Calculated properties

Calculations on a surface Cu atom (bonded to 8 Cu, and to Si of the adsorbate; level with the adsorbate-free surface's top heavy atom) beside reacted SiH2I2 (split into SiH2 (on Cu) and 2 × I (on Cu)) on clean Cu(100) surface (adsorption density 0.99 nm⁻²) with RPBE ΔSCF on r²SCAN+rVV10 geometries (remark: its lab check passed, but had no case like this; other products may be lower) yield a Cu 2p3/2 BE (vs. E$_{F}$, one-point calibration to experiment) of 932.85 eV and a Cu 2p3/2 relative binding energy (substrate line set to zero) of 0.04 eV.